Calculated properties

Calculations on AlCl3 adsorbed on α-Al2O3(0001) fluorinated to 5.1 terminal (μ1) F and 5.1 bridging F per nm² (molecular adsorption, coverage 0.73 nm⁻²) with rev-vdW-DF2//r²SCAN+rVV10 (remark: not checked against measurements) yield an energy of adsorption from half an isolated Al2Cl6 molecule of -0.72 eV.

Calculations on the reaction cyclo[C(CHC)CHCHCHCH]* + O* → cyclo[C(CHC)CCHCHCH]* + OH* on Ru(0001) with optB88-vdW//rev-vdW-DF2 (remark: the same calculation in rev-vdW-DF2 missed its lab check) yield an activation energy relative to the separately adsorbed reactants of 1.90 eV.

With r2SCAN, we obtain for ZrO2 with the monoclinic P21/c structure, Gd acceptors on 6.25% of the cation sublattice, O-site vacancies (1.56%) providing charge compensation (σ = 0, single SQS configuration, Zr30Gd2O63) (remark: not checked against measurements) a min(apc, bpc, cpc) of 5.193 Å, an intermediate pseudocubic lattice constant of 5.233 Å and a longest edge of the pseudocubic cell of 5.361 Å.

Calculations on substitutional O on the B site (O_B) in freestanding monolayer h-BN with HSE06 (remark: the same atoms are lower as another defect; such sites, shapes and spins missed their lab check) yield a net magnetic moment from spin at q = +1 of 0.0 μ_B, a nearest-neighbour O–N distance in charge state +1 of 1.49 Å, a Bader charge of the O atom in charge state +1 of -0.26 e, a net magnetic moment from spin at q = 0 of 1 μ_B, a nearest-neighbour O–N distance in charge state 0 of 1.43 Å and a Bader charge of the O atom in charge state 0 of -0.38 e.

Calculations on a fluorine atom occupying a carbon lattice site in 3C-silicon carbide (3C, charge state +2, S = 1/2, approx. C_3v symmetry) with r²SCAN on HSE06 geometries (remark: probably depends on the cell's size) yield a total net spin on carbon atoms of 0.18 electrons, a total net spin on fluorine atoms of 0.05 electrons and a total net spin on silicon atoms of 0.78 electrons.

With r²SCAN-D4//ωB97X-D3(BJ), we obtain for the gas-phase dissociative ionization e⁻ + SiH2(NMe2) → SiH(NMe2) + H⁺ + 2 e⁻ (remark: not checked against measurements) a 0 K thermochemical threshold energy of 15.96 eV.

With detailed balance with unit sticking on r²SCAN+rVV10//rev-vdW-DF2, we obtain for CH3CHCH2 adsorbed on the Co/Si-terminated CoSi2(110) surface (remark: the same calculation in rev-vdW-DF2 missed its lab check on binding energies) a log10 of the rate constant for desorption in s⁻¹ at 200 °C of 2.3, a log10 of the rate constant for desorption in s⁻¹ at 300 °C of 5.0 and a log10 of the rate constant for desorption in s⁻¹ at 400 °C of 6.8.

Measurements on ZnSe (F-43m) find a defect level above the valence band of 430 meV (for Ag, acceptor). With HSE06, we obtain for a silver atom occupying a zinc lattice site in zinc-blende ZnSe (space group F-43m) (remark: less sure for a partly filled d or f shell; the host's gap may be too narrow) an acceptor ionization energy (0/-1) of 0.48 eV and a charge-state transition level (0/-1) under the CBM of 1.94 eV.

Calculations on the reaction N-H* + InMe3 → N-InMe2* + CH4 (first ligand exchange) on (101)-oriented alpha-cristobalite SiO2 with a surface concentration of 4.9 NH2/nm2 (periodic cell with a 1.63 nm² cross section) with HSE06-D3(BJ)//r²SCAN+rVV10 (remark: not checked against measurements; the surface is metastable, as it has a lower form) yield an adsorption energy E_ads of the reactant (negative = exothermic) of -1.18 eV, an overall reaction energy ΔE (isolated reactants → isolated products) of -1.17 eV, a net energy change from isolated reactants to isolated products at the most favorable site examined of -1.38 eV, a reaction energy from isolated reactants to adsorbed products (before desorption) of -1.40 eV and a ΔE for desorption of the volatile product of 0.23 eV.

Calculations on gas-phase TiCl3⁺ production via e⁻ + Ti(GeH3)Cl3 → TiCl3⁺ + GeH3 + 2e⁻ with PBE0-D3(BJ)//ωB97X-D3(BJ) (remark: not checked against measurements) yield a 0 K thermochemical threshold energy of 10.56 eV.

With HSE06 + Boltzmann transport with a constant mean free path, we obtain for Ba2NiSi3 (space group P-62m) (r2SCAN structure) (remark: not checked against measurements) a three-axis average of the transverse orbital MR at a field-mean free path product of 100 T nm of 2.8 %, a three-axis average of the transverse orbital MR at a field-mean free path product of 1000 T nm of 120 %, an orbital Δρ∥/ρ0 averaged over three axes at Bℓ = 100 T·nm of 1.2 % and an orbital Δρ∥/ρ0 averaged over three axes at Bℓ = 1000 T·nm of 32 %.

With r²SCAN+rVV10, we obtain for CoCp2 adsorbed on bare monoclinic HfO2(-111) (molecular adsorption, coverage 0.76 nm⁻²) a Q_Bader(adsorbate), net of 0.07 e, an adsorption-induced vacuum level shift of -0.71 eV and an adsorbate magnetic moment, Hirshfeld spin analysis, magnitude of 0.94 μ_B.

With PBEsol ΔSCF on r²SCAN+rVV10 geometries, we obtain for a Ti atom (in C8H23N4Ti; bonded to H and 4 N) of reacted Ti(NMe2)4 (split into C8H23N4Ti (on W) and H (on W)) on bare W(110) (coverage 0.88 per nm²) (remark: its lab check passed, but had no case like this; its calibration, in a metal, may not carry over; other products may be lower; less sure for a transition metal in a compound) a BE(Ti 2p3/2) relative to the Fermi edge with single-line experimental calibration of 454.83 eV.

Calculations on an isolated system of one neutral beryllium atom and one neutral mercury atom (lowest-lying state found, measured from the free-atom dissociation limit) with scalar-relativistic LDA (remark: not checked against measurements) yield an interaction energy at a separation of 1.6 Å of 3.770 eV, an interaction energy at a separation of 1.8 Å of 1.371 eV, an interaction energy at a separation of 2 Å of 0.279 eV, an interaction energy at a separation of 2.2 Å of -0.182 eV, an interaction energy at a separation of 2.4 Å of -0.343 eV and an interaction energy at a separation of 2.6 Å of -0.370 eV.

Calculations on the aqueous reaction H2SO4 + Ga(OH)2(NHGa(OH)2(H2O))(H2O) → S(O)2(OH)(OGa(OH)2(H2O)) + Ga(OH)2(NH2)(H2O) (1 M undissociated species in pure water, implicit solvent only) with DLPNO-CCSD(T)/CBS//B3LYP-D4 plus ωB97M-V/SMD solvation (remark: checked against only a few measurements) yield a ΔG_rxn at 25 °C of -66.4 kJ/mol.

Calculations on an O atom (bonded to 1 In and 2 Ga; 3.06 Å from the defect) at an O vacancy (charge +2; the missing O was bonded to 2 Ga and 1 Zn; nearest metals Zn at 1.6 Å, Ga at 2.4 Å, Ga at 2.7 Å, Zn at 3.5 Å and Ga at 3.5 Å) in amorphous In-Ga-Zn-O (In:Ga:Zn = 2:3:1) with r2SCAN (remark: such values missed their lab check; a learned potential made the glass; the sign means little, as η is near 1) yield a C_Q (e²qQ/h) of ¹⁷O of 4.74 MHz and an asymmetry parameter η of the electric field gradient tensor of 0.99.

Calculations on an O atom (bonded to 3 In; 3.82 Å from the defect) at an O vacancy holding two H (charge +2; as one H on metal and a hydroxyl; the missing O was bonded to 2 In and 2 Ga; nearest metals Ga at 2.0 Å, In at 2.2 Å, Ga at 2.2 Å, In at 2.7 Å and Ga at 3.4 Å) in a-In-Ga-O (cation ratio In:Ga = 3:1) with LAK on r²SCAN geometries (remark: such values missed their lab check; a learned potential made the glass) yield a C_Q (e²qQ/h) of ¹⁷O of 5.40 MHz.

With r²SCAN-D4//ωB97X-D3(BJ), we obtain for the gas-phase dissociation (CF3CO)2O → CF3C(O)OCO + CF3 (parent molecule: trifluoroacetic anhydride) (remark: not checked against measurements) a BDE at 0 K of 3.48 eV.

Calculations on the reaction AlH(CH3)2I* + TaI4* → Ta(CH3)I4* + AlH(CH3)I* on Al-terminated Al3Ta(110) with RPBE//rev-vdW-DF2 (remark: this method puts whole depositions too far uphill) yield a reaction energy with each species adsorbed separately of 0.77 eV.

With harmonic transition-state theory on RPBE//rev-vdW-DF2, we obtain for the reaction Mo(N(CH3)2)2(NH)* → Mo(HN(CH3)2)(N(CH3)2)N* on Mo/N-terminated β-Mo2N(001) a log10 of the forward rate coefficient in s⁻¹ at 200 °C of 5.8, a log10 of the forward rate coefficient in s⁻¹ at 300 °C of 7.4, a log10 of the forward rate coefficient in s⁻¹ at 400 °C of 8.5 and a log10 of the reverse rate coefficient in s⁻¹ at 300 °C of 6.9.

With r²SCAN+rVV10, we obtain for the reaction Hf(NMe2)4 → C8H23HfN4* + H* (by C-H scission; Hf(NMe2)4 = tetrakis(dimethylamido)hafnium) at a full inhibitor layer of hexafluoroacetylacetone (enol) (bound by Hhfac → C5HO2F6* + ½ H2; 2.7 per nm²), less one molecule per cell, on bare Cu(111) slab (lateral cell area: 1.48 nm²) (remark: not checked against measurements; a product has no bond to the surface, and might desorb; the inhibitors move aside, over an unknown barrier) an adsorbed-product state energy with respect to the isolated reactants of -0.86 eV.

With RPBE ΔSCF on r²SCAN+rVV10 geometries, we obtain for a Sn atom (bonded to 4 N) of gaseous tetrakis(dimethylamido)tin (Sn(NMe2)4) (isolated molecule) (remark: its calibration, in a metal, may not carry over) a Sn 3d5/2 binding energy (referenced to the vacuum level, calibrated to one measured line) of 491.32 eV.

With r²SCAN on HSE06 geometries, we obtain for a pair made of a hydrogen interstitial defect and substitutional silver in diamond cubic silicon (space group Fd-3m) (charge -1, spin 1/2, about Cs symmetry, nucleus: Si with 4 Si at 2.35 to 2.36 Å, 3.8 Å from the atom with the most spin, mean of 2 alike, the lower in axial coupling's size of 2 such) (remark: not fully relaxed) a spin-up minus spin-down electron count in the atom's Voronoi cell of 0.016 electrons.

With binary-encounter-Bethe (BEB) theory on Hartree-Fock orbitals with an ωB97M-V threshold, we obtain for gaseous SnH(vinyl) (name: hydrido(vinyl)tin) (remark: not checked against measurements) a total ionization cross section at an incident electron energy of 10 eV of 0.510 Å², a total ionization cross section at an incident electron energy of 12 eV of 1.50 Å², a total ionization cross section at an incident electron energy of 15 eV of 3.03 Å², a total ionization cross section at an incident electron energy of 20 eV of 5.30 Å², a total ionization cross section at an incident electron energy of 30 eV of 8.14 Å² and a total ionization cross section at an incident electron energy of 50 eV of 9.86 Å².

With PBE0-D3(BJ)//ωB97X-D3(BJ), we obtain for the IrCl2⁻ + Br dissociation channel of electron attachment to an isolated IrCl2Br molecule (remark: not checked against measurements) a 0 K thermochemical threshold energy of -0.81 eV.

Calculations on the reaction MoCp(CO)2(NO)* + O* → Mo(cyclo[CCHCHCHCH])(CO)2(NO)* + OH* on Mo(111) with RPBE//rev-vdW-DF2 (remark: further bonds break past the saddle) yield an activation energy relative to the separately adsorbed reactants of 1.00 eV.

Calculations on a Zn atom (bonded to 4 O; 3.64 Å from the defect) at an O vacancy (charge 0; the missing O was bonded to 2 In and 1 Ga; nearest metals Ga at 1.7 Å, In at 2.0 Å, In at 2.5 Å, Zn at 2.9 Å and In at 3.0 Å) in a-InGaZnO4 model prepared by cooling at 270 K/ps with HSE06 on r²SCAN geometries (remark: such values missed their lab check; a learned potential made the glass) yield a QCC C_Q for Zn-67 of 44.1 MHz.

Calculations on an isolated system of one neutral helium atom and one neutral zirconium atom (lowest-lying state found, measured from the free-atom dissociation limit) with scalar-relativistic LDA (remark: not checked against measurements) yield an interaction energy at a separation of 1.3 Å of 4.827 eV, an interaction energy at a separation of 1.4 Å of 2.850 eV, an interaction energy at a separation of 1.5 Å of 1.616 eV, an interaction energy at a separation of 1.6 Å of 0.873 eV, an interaction energy at a separation of 1.8 Å of 0.143 eV and an interaction energy at a separation of 2 Å of -0.046 eV.

With PBEsol, we obtain for SrCeO3 (space group Pnma) a static εr (at 0 K) of 26.4.

With B2GP-PLYP-D3(BJ)//ωB97X-D3(BJ), we obtain for the gas-phase electron–OsH4 collision process yielding the OsH3⁺ fragment ion, a neutral H atom and 2 free electrons (remark: not checked against measurements) a 0 K thermochemical threshold energy of 11.34 eV.

Calculations on the third intermediate in the aqueous cleavage of the Si-N bond of Si(NH2)3-NHSi(OH)3 (a cluster model of silicon nitride) by water (helped by H3PO4) (3 further explicit waters, etchant at 1 mol/L, associative path; at this point: adduct) with B3LYP-D4/C-PCM yield a Si–N_LG distance (LG: leaving group) of 1.712 Å, a length of the new Si-O bond of 1.624 Å and an angle θ between the newly formed bond and the bond to the leaving group (LG) of 126 degrees.

Calculations on Bi-substituted SiGe (F-43m, 3.7% Bi occupancy on the Ge site, 8.7×10²⁰ cm⁻³) (long-range-ordered alloy, regularly spaced neutral dopants, constrained to the pristine r2SCAN cell, no SO coupling) with HSE06 on r²SCAN geometries (remark: this method missed its lab check) yield a Fermi level relative to the valence band maximum of 1.284 eV, an optical (conductivity) effective mass of electrons of 0.363 m₀ and a Drude plasma frequency of 1.82 eV.